{"compound": "gas-phase dissociation SiMe3(OAc) → SiMe3 + OAc", "method": "ωB97M-V//ωB97X-D3(BJ)", "remark": "not checked against measurements", "bond cleavage energy at 0 K [eV]": 5.41}
{"compound": "gas-phase dissociation SiCpH2 → SiCpH + H", "method": "CCSD(T)//ωB97X-D3(BJ)", "remark": "not checked against measurements", "bond cleavage energy at 0 K [eV]": 2.21}
{"compound": "dissociation of gaseous Si(SiH3)F into SiF and SiH3", "method": "PBE0-D3(BJ)//ωB97X-D3(BJ)", "remark": "not checked against measurements", "bond cleavage energy at 0 K [eV]": 2.34}
{"compound": "gas-phase dissociation GaF3(py) → GaF3 + pyridine", "system": "py: pyridine", "method": "ωB97M-V//ωB97X-D3(BJ)", "remark": "not checked against measurements", "bond cleavage energy at 0 K [eV]": 1.72}
{"compound": "vapor-phase elimination of atomic Br from WCl3Br2 to give WCl3Br", "method": "ωB97M-V//ωB97X-D3(BJ)", "remark": "not checked against measurements", "bond cleavage energy at 0 K [eV]": 1.89}
{"compound": "the gas-phase dissociation WH2Cl2 → WH2Cl + Cl", "method": "PBE0-D3(BJ)//ωB97X-D3(BJ)", "remark": "not checked against measurements", "bond cleavage energy at 0 K [eV]": 4.44}
{"compound": "vapor-phase elimination of atomic Br from RuOBr3 to give RuOBr2", "method": "CCSD(T)//ωB97X-D3(BJ)", "remark": "not checked against measurements; some of this molecule's thresholds have a large triples correction; a ground state's spin is unsure; spin-contaminated", "bond cleavage energy at 0 K [eV]": 1.85}
{"compound": "gas-phase dissociation SnMe3I → SnMe2I + CH3", "method": "PBE0-D3(BJ)//ωB97X-D3(BJ)", "remark": "not checked against measurements", "bond cleavage energy at 0 K [eV]": 2.80}
{"compound": "loss of one Al atom from Al(O2CH) to give O2CH in the gas phase", "method": "B2GP-PLYP-D3(BJ)//ωB97X-D3(BJ)", "remark": "not checked against measurements", "bond cleavage energy at 0 K [eV]": 5.49}
{"compound": "gas-phase dissociation SiF2(NHtBu) → SiF(NHtBu) + F", "method": "B2GP-PLYP-D3(BJ)//ωB97X-D3(BJ)", "remark": "not checked against measurements", "bond cleavage energy at 0 K [eV]": 4.54}
{"compound": "vapor-phase elimination of atomic Cl from BCl(NH3) to give B(NH3)", "method": "PBE0-D3(BJ)//ωB97X-D3(BJ)", "remark": "not checked against measurements", "bond cleavage energy at 0 K [eV]": 4.88}
{"compound": "gas-phase dissociation Hmmp → CH3OCH2C(CH3)OH + CH3", "system": "parent molecule: 1-methoxy-2-methyl-2-propanol", "method": "CCSD(T)//ωB97X-D3(BJ)", "remark": "not checked against measurements", "bond cleavage energy at 0 K [eV]": 3.66}
{"compound": "dissociation of gaseous AlH2(NCO) into AlH2 and NCO", "method": "B2GP-PLYP-D3(BJ)//ωB97X-D3(BJ)", "remark": "not checked against measurements", "bond cleavage energy at 0 K [eV]": 5.44}
{"compound": "gas-phase dissociation BHMeCl → BHCl + CH3", "method": "CCSD(T)//ωB97X-D3(BJ)", "remark": "not checked against measurements", "bond cleavage energy at 0 K [eV]": 4.47}
{"compound": "gas-phase dissociation Ta(NtBu)(NEtMe)2 → Ta(NtBu)(NEtMe) + NEtMe", "method": "B2GP-PLYP-D3(BJ)//ωB97X-D3(BJ)", "remark": "not checked against measurements", "bond cleavage energy at 0 K [eV]": 3.95}
{"compound": "vapor-phase elimination of atomic F from GeF2Br to give GeFBr", "method": "PBE0-D3(BJ)//ωB97X-D3(BJ)", "remark": "not checked against measurements", "bond cleavage energy at 0 K [eV]": 3.09}
{"compound": "gas-phase dissociation NEtMe2 → CH3N(CH2)CH2CH3 + H", "system": "parent molecule: ethyldimethylamine", "method": "B2GP-PLYP-D3(BJ)//ωB97X-D3(BJ)", "remark": "not checked against measurements", "bond cleavage energy at 0 K [eV]": 3.81}
{"compound": "gas-phase dissociation SnH3(NMe2) → SnH2(NMe2) + H", "method": "B2GP-PLYP-D3(BJ)//ωB97X-D3(BJ)", "remark": "not checked against measurements", "bond cleavage energy at 0 K [eV]": 2.89}
{"compound": "dissociation of gaseous VO(OH) into VO and OH", "method": "B2GP-PLYP-D3(BJ)//ωB97X-D3(BJ)", "remark": "not checked against measurements", "bond cleavage energy at 0 K [eV]": 4.46}
{"compound": "the gas-phase dissociation Sn(O)Me2 → Sn(O)Me + CH3", "method": "r2SCAN-D4//ωB97X-D3(BJ)", "remark": "not checked against measurements", "bond cleavage energy at 0 K [eV]": 2.01}
{"compound": "dissociation of gaseous Co(CO)3(NO) into Co(CO)3 and NO", "method": "ωB97M-V//ωB97X-D3(BJ)", "remark": "not checked against measurements; spin-contaminated", "bond cleavage energy at 0 K [eV]": 1.57}
{"compound": "gas-phase dissociation WO2(NMe2)2 → WO(NMe2)2 + O", "method": "B2GP-PLYP-D3(BJ)//ωB97X-D3(BJ)", "remark": "not checked against measurements", "bond cleavage energy at 0 K [eV]": 7.28}
{"compound": "vapor-phase elimination of atomic H from SnH2(OH)2 to give SnH(OH)2", "method": "r2SCAN-D4//ωB97X-D3(BJ)", "remark": "not checked against measurements", "bond cleavage energy at 0 K [eV]": 2.91}
{"compound": "the gas-phase dissociation NiCpF → NiCp + F", "method": "B2GP-PLYP-D3(BJ)//ωB97X-D3(BJ)", "remark": "not checked against measurements", "bond cleavage energy at 0 K [eV]": 4.64}
{"compound": "vapor-phase elimination of atomic F from CoF3 to give CoF2", "method": "CCSD(T)//ωB97X-D3(BJ)", "remark": "not checked against measurements", "bond cleavage energy at 0 K [eV]": 3.12}
{"compound": "dissociation of gaseous InF(OH) into InF and OH", "method": "CCSD(T)//ωB97X-D3(BJ)", "remark": "not checked against measurements", "bond cleavage energy at 0 K [eV]": 1.46}
{"compound": "vapor-phase elimination of atomic F from SOF to give SO", "method": "B2GP-PLYP-D3(BJ)//ωB97X-D3(BJ)", "remark": "not checked against measurements", "bond cleavage energy at 0 K [eV]": 3.54}
{"compound": "vapor-phase elimination of atomic Cl from CClBr to give CBr", "method": "r2SCAN-D4//ωB97X-D3(BJ)", "remark": "not checked against measurements", "bond cleavage energy at 0 K [eV]": 3.42}
{"compound": "gas-phase dissociation HfF3(NMe2) → HfF3 + NMe2", "method": "PBE0-D3(BJ)//ωB97X-D3(BJ)", "remark": "not checked against measurements", "bond cleavage energy at 0 K [eV]": 3.97}
{"compound": "gas-phase dissociation In(OMe)3 → In(OMe)2 + OCH3", "method": "r2SCAN-D4//ωB97X-D3(BJ)", "remark": "not checked against measurements", "bond cleavage energy at 0 K [eV]": 2.50}
{"compound": "the gas-phase dissociation As(iPr)Cl2 → As(iPr)Cl + Cl", "method": "B2GP-PLYP-D3(BJ)//ωB97X-D3(BJ)", "remark": "not checked against measurements", "bond cleavage energy at 0 K [eV]": 3.29}
{"compound": "vapor-phase elimination of atomic Br from BBr2(SH) to give BBr(SH)", "method": "ωB97M-V//ωB97X-D3(BJ)", "remark": "not checked against measurements", "bond cleavage energy at 0 K [eV]": 4.23}